Crystal & Space group & System & Theory & Remark & Result \\
\hline
monoclinic ZnHg₂Cd₂Se₃S₂ & Cm & - & LDA & - & calculated bandgap 0.0 eV \\
orthorhombic Mo-Ir-Co compound MoIr₂Co & Cmcm & - & BEEF-vdW & - & N(E) within ~0.4 eV of EF 0.874 states/eV per atom \\
Hf2Zr3NbN6 & P4mm & - & TPSS & - & N(E) within ~0.4 eV of EF 0.340 states/eV per atom \\
CaHfV2O8 & I-4m2 & (100) surface, 7.0 Å film & r2SCAN & - & ionization energy 7.8 eV \\
tetragonal Rh-Ni-Al compound RhNi₃Al₄ & P4/mmm & Co replacing Ni (Co(Ni)) (site 1 of 2), on 1 of 12 sublattice sites & N12 & - & substitutional energy 0.1 eV \\
orthorhombic La₂SnO₅ (lanthanum tin oxide) & Pbam & (100) slab, thickness t = 9.8 Å & PBEsol & - & calculated lowest direct band-gap energy E_dir 2.192 eV \\
rhombohedral K₂PbCr₂O₈ (potassium lead chromium oxide) & R3̄m & neutral O vacancy (V(O)) (site 2 of 2), periodic cell with 26 atoms & r2SCAN & - & net spin magnetisation per cell 2 Bohr magnetons \\
monoclinic K₂HSBr & P2₁/m & neutral S vacancy (V(S)), periodic cell with 40 atoms & HSE06 & - & mean radial displacement of the defect's first coordination shell (positive outward) -1.342 Å; displacement d_max of the most displaced host atom 1.343 Å \\
orthorhombic PdSnS (palladium tin sulfide) & Pca2₁ & - & SCAN+rVV10 & - & volume per atom 19 A^3/atom \\
tetragonal Y-Cu-Zn-Al compound Y₂Cu₃Zn₄Al & P4̄m2 & neutral Al antisite on the Y site (Al(Y)), periodic cell with 40 atoms & PBEsol & doubtful: it relaxed to a cell whose proportions differ from the given one's by over 8% & N(E) within ~0.4 eV of EF 0.479 states/eV per atom \\
rhombohedral Fe-Ir compound Fe₂Ir₃ & R3̄m & - & r2SCAN & - & net spin moment 1.3 μB per atom \\
hexagonal Sc-Co-Al compound Sc₂CoAl₃ & P6₃/mmc & Ni replacing Co (Ni(Co)), 16.7% Ni doping & HSE12s & - & N(E) within ~0.4 eV of EF 0.444 states/eV per atom \\
orthorhombic Mg-Au-Ag compound Mg₂Au₃Ag₃ & Immm & - & r2SCAN & - & a 4.775 Å; b 4.780 Å; c lattice constant 12.28 Å \\
tetragonal Ta-Au-Al compound Ta₂AuAl (110) surface & P4mm & thickness t = 8.0 Å & r2SCAN & - & specific surface energy 2.0 J m⁻² \\
hexagonal Sc₂SbTe & P6₃/mmc & - & HSE06 & - & N(E) within ~0.2 eV of EF 0.484 states/eV per atom \\
monoclinic BiLuYSbO₈ & C2 & - & LDA & doubtful: it includes the strain energy of another functional's geometry & E_mix (ref. YLuBi₂O₈ and YLuSb₂O₈, both C2) 6.179 meV/atom \\
rhombohedral La-Pt-Pd compound La₂PtPd (112̄0) surface & R3̄m & thickness t = 4.2 Å & HISS & - & workfunction 3.2 eV \\
orthorhombic Ta-W-Co compound Ta₆W₅Co & Immm & - & r2SCAN & - & N(E) within ~0.4 eV of EF 0.604 states/eV per atom; Voigt–Reuss–Hill shear modulus 102.6 GPa; VRH-averaged elastic modulus E 271.0 GPa; Poisson's ratio (Voigt–Reuss–Hill average) 0.321; vL (polycrystal) 4.727 km s⁻¹; S-wave velocity of the polycrystalline material 2.427 km s⁻¹ \\
K5F4Cl & R-3m & neutral K vacancy (site 2 of 3), 40-atom cell & HSE06 & - & calculated widest band gap in the vicinity of the Fermi level 6.173 eV; calculated E_gap (HOMO-LUMO) 0.000 eV; net spin magnetisation per cell 1 Bohr magnetons; largest local spin magnetic moment μ_spin 0.322 Bohr magnetons \\
monoclinic Ga₂SeTe₂ (010) surface & Cc & thickness t = 14.0 Å & HISS & - & ionization energy 5.8 eV \\
RuTlF6 & R-3m & - & PBEsol & - & a 7.683 Å; c lattice constant 7.500 Å; mass density 5.450 g cm⁻³; mean NN distance 2.000 Å; shortest interatomic distance d_min 1.866 Å \\
triclinic InSnSe₃ (indium tin selenide) & P1̄ & (001) slab, thickness t = 7.2 Å & optPBE-vdW & - & electron affinity 3.8 eV \\
tetragonal Ni₄Zn₃Ge (nickel zinc germanide) & I4/mmm & (100) slab, thickness t = 9.6 Å & HISS & doubtful: it includes the strain energy of another functional's geometry & specific surface energy 1.5 J m⁻² \\
scheelite-type BaWO4 & I41/a & Lu substituting for Ba, 1 in 4 & PBEsol & - & substitutional energy 1.7 eV \\
Sr2Mn4SiGe3 & Amm2 & - & r2SCAN & - & N(E) within ~0.4 eV of EF 0.396 states/eV per atom; spin polarisation of the electronic states near the Fermi level -0.58 %; Voigt–Reuss–Hill shear modulus 48.24 GPa; VRH-averaged elastic modulus E 114.6 GPa; largest local spin magnetic moment μ_spin 3.989 Bohr magnetons; E_mix (ref. SrMn₂Ge₂ and SrMn₂Si₂, both I4/mmm) 0.944 meV/atom \\
rhombohedral Zn₅Se₃Te₂ (112̄0) surface & R3m & thickness t = 8.2 Å & SCAN+rVV10 & doubtful: it includes the strain energy of another functional's geometry & specific surface energy 0.4 J m⁻² \\
hexagonal PbFrCO₃F & P6̄m2 & neutral Fr vacancy (V(Fr)), 28-atom cell, chemical potentials of the pure elements & HSE06 & doubtful: it includes the strain energy of another functional's geometry & ΔEf 5.0 eV \\
monoclinic Zr₄Ta₂C₅ (zirconium tantalum carbide) & C2/m & - & r2SCAN & - & B0 221 GPa \\
TaV3Te8 & P-6m2 & As substituting for Te (site 4 of 4), 1 in 24 & r²SCAN+D3(BJ) & - & substitutional energy 0.5 eV \\
Pb4S2SeTe & R-3m & (10-10) surface, 3.7 Å film & SOGGA & - & ionization energy 4.4 eV \\
tetragonal Ca-Au-Bi compound CaAuBi₂ & P4/nmm & - & PBEsol & - & formation energy -0.5 eV atom⁻¹ \\
C14 Zn₂Ti (101̄0) surface & P6₃/mmc & thickness t = 4.3 Å & PBEsol & - & net spin moment 0.4 μB per atom \\